Task: estimate the r2SCAN+rVV10 result for P63/m Si3N4(10-10) on R-3m GeSb2Te4(0001).
Answer: work of separation 0.77 J/m², shortest distance across 2.18 Å and interface dipole 1.94 eV

Q: What does r2SCAN+rVV10 give for tetragonal SrAu$_{2}$O$_{4}$ (110) on tetragonal ZnSnP$_{2}$ (110)?
A: The work of separation is 1.94 J/m² and the shortest distance across is 1.54 Å.

Q: What does r2SCAN+rVV10 give for tetragonal HfSiS (001) on orthorhombic Cu$_{2}$ZnSiS$_{4}$ (010) (remark: this method failed a lab check: work of separation)?
A: The work of separation is 0.36 J/m².

Q: What does r2SCAN+rVV10 give for Cmce Ga(111) on P-3m1 CaMg2N2(0001) (remark: this method failed a lab check: work of separation)?
A: The work of separation is 1.24 J/m².

Q: What does r2SCAN+rVV10 give for F-43m CdS(110) on P-3m1 HfSe2(0001)?
A: The work of separation is 0.22 J/m², the shortest distance across is 3.25 Å and the interface dipole is 0.12 eV.

Task: estimate the r2SCAN+rVV10 result for P6/mmm SrAg5(10-10) on Pbca PdSe2(001) (remark: this method failed a lab check: work of separation).
Answer: work of separation 1.47 J/m²

Q: What does r2SCAN+rVV10 give for monoclinic Bi$_{2}$Se$_{3}$O$_{10}$ (100) on tetragonal ZrO$_{2}$ (001)?
A: The work of separation is 0.77 J/m², the shortest distance across is 1.81 Å and the interface dipole is 0.45 eV.

Task: estimate the r2SCAN+rVV10 result for Fm-3m RbI(110) on Fdd2 Ag2O3(010).
Answer: work of separation 0.83 J/m², shortest distance across 2.67 Å and interface dipole -1.36 eV

Q: What does r2SCAN+rVV10 give for TiAl (101) on ZnO (10$\bar{1}$0) (remark: this method failed its lab check)?
A: The work of separation is 2.61 J/m², the work of adhesion (at most twice the metal's surface energy) is 2.61 J/m² and the contact angle is 74 degrees.

Q: What does r2SCAN+rVV10 give for tetragonal BaSrTi$_{2}$O$_{6}$ (100) [perovskite (110)] on rhombohedral LaAlO$_{3}$ (10$\bar{1}$4)?
A: The work of separation is 3.48 J/m², the shortest distance across is 1.90 Å and the interface dipole is -0.39 eV.

Q: What does r2SCAN+rVV10 give for Ni (001) on β-gallia-structured Ga$_{2}$O$_{3}$ (100) (remark: this method failed a lab check: a work of adhesion's change between two substrates)?
A: The work of separation is 1.15 J/m², the work of adhesion (at most twice the metal's surface energy) is 1.15 J/m² and the contact angle is 127 degrees.

Task: estimate the r2SCAN+rVV10 result for cubic Au (100) on tetragonal GeO$_{2}$ (100) (remark: this method failed a lab check: work of separation).
Answer: work of separation 0.55 J/m²

Q: What does r2SCAN+rVV10 give for rhombohedral Y$_{2}$C (10$\bar{1}$4) on orthorhombic CaTiO$_{3}$ (001) (remark: this method failed a lab check: work of separation)?
A: The work of separation is 1.30 J/m².

Task: estimate the r2SCAN+rVV10 result for cubic InTe (111) on rhombohedral PdCoO$_{2}$ (0001).
Answer: work of separation 2.74 J/m², shortest distance across 2.52 Å and contact potential -0.42 eV

Q: What does r2SCAN+rVV10 give for orthorhombic Cu$_{2}$SnTe$_{3}$ (010) on orthorhombic GeSe (001) (remark: this method failed a lab check: work of separation)?
A: The work of separation is 0.31 J/m².

Task: estimate the r2SCAN+rVV10 result for cubic SrS (100) on hexagonal CdSe (10$\bar{1}$0).
Answer: work of separation 0.46 J/m², shortest distance across 2.64 Å and interface dipole -1.86 eV

Task: estimate the r2SCAN+rVV10 result for P42/nmc HfO2(100) on Pm-3m KHgF3(110).
Answer: work of separation 1.93 J/m², shortest distance across 2.00 Å and interface dipole -0.61 eV

Q: What does r2SCAN+rVV10 give for tetragonal Bi$_{2}$MgO$_{6}$ (110) on tetragonal BaTiO$_{3}$ (110)?
A: The work of separation is 1.51 J/m², the shortest distance across is 2.10 Å and the interface dipole is 1.49 eV.

Task: estimate the r2SCAN+rVV10 result for Fd-3m YPt2(111) on P6/mmm NbAu2(10-10).
Answer: work of separation 4.16 J/m², shortest distance across 2.68 Å and contact potential 0.83 eV

Task: estimate the r2SCAN+rVV10 result for Rh (001) on La-terminated La$_{2}$SiO$_{5}$ (010) (remark: this method failed a lab check: a work of adhesion's change between two substrates).
Answer: work of separation 1.28 J/m², work of adhesion (at most twice the metal's surface energy) 1.28 J/m² and contact angle 126 degrees

Task: estimate the r2SCAN+rVV10 result for cubic MgCu$_{2}$ (110) on rhombohedral SrCN$_{2}$ (01$\bar{1}$2) (remark: this method failed a lab check: work of separation).
Answer: work of separation 0.98 J/m²

Task: estimate the r2SCAN+rVV10 result for orthorhombic KCuO$_{2}$ (110) on trigonal HfS$_{2}$ (0001).
Answer: work of separation 0.25 J/m², shortest distance across 3.19 Å and interface dipole -1.27 eV

Q: What does r2SCAN+rVV10 give for C2/m TaSb2(20-1) on F-43m SiC(110) (remark: this method failed a lab check: work of separation)?
A: The work of separation is 1.80 J/m².

Q: What does r2SCAN+rVV10 give for P63/mmc NiAs(10-10) on Pca21 HfO2(110) (remark: this method failed a lab check: work of separation)?
A: The work of separation is 0.82 J/m².

Q: What does r2SCAN+rVV10 give for Cu (001) on Sr-terminated SrSnO$_{3}$ (010) (remark: this method failed a lab check: a work of adhesion's change between two substrates)?
A: The work of separation is 0.88 J/m², the work of adhesion (at most twice the metal's surface energy) is 0.88 J/m² and the contact angle is 124 degrees.

Task: estimate the r2SCAN+rVV10 result for orthorhombic ScGe$_{2}$ (010) on orthorhombic CaH$_{2}$ (011) (remark: this method failed a lab check: work of separation).
Answer: work of separation 1.16 J/m²

Task: estimate the r2SCAN+rVV10 result for cubic GaSb (100) on orthorhombic BaTiO$_{3}$ (100).
Answer: work of separation 0.79 J/m², shortest distance across 1.98 Å and interface dipole 0.59 eV

Task: estimate the r2SCAN+rVV10 result for hexagonal Tl (10$\bar{1}$1) on monoclinic HfO$_{2}$ (11$\bar{1}$) (remark: this method failed a lab check: work of separation).
Answer: work of separation 0.53 J/m²

Q: What does r2SCAN+rVV10 give for Cd (0001) on B-terminated Mo$_{2}$B (001)?
A: The work of separation is 1.96 J/m², the contact angle is 0 degrees and the spacing is 1.79 Å.

Task: estimate the r2SCAN+rVV10 result for cubic TiW (110) [bcc (110)] on hexagonal NiAs (10$\bar{1}$0).
Answer: work of separation 3.24 J/m², shortest distance across 2.48 Å and contact potential -0.39 eV

Task: estimate the r2SCAN+rVV10 result for Pm-3m HoRh(110) on F-43m GaSb(110) (remark: this method failed a lab check: work of separation).
Answer: work of separation 2.18 J/m²

Task: estimate the r2SCAN+rVV10 result for hexagonal WC (10$\bar{1}$1) on cubic ScPt (110).
Answer: work of separation 3.29 J/m², shortest distance across 2.41 Å and contact potential 0.52 eV